DFT results

According to r2SCAN+rVV10, GaEt3 adsorbed on bare β-Si3N4(0001) (coverage 0.67 per nm², reacted: split into GaC2H5 (on N) and 2 × C2H5 (on Si), 2 Ga-C bonds opened) (remark: not checked against measurements; the surface is metastable, as it has a lower form; other products may be lower) has a reactive adsorption energy from the gas (negative if exothermic) of -5.75 eV.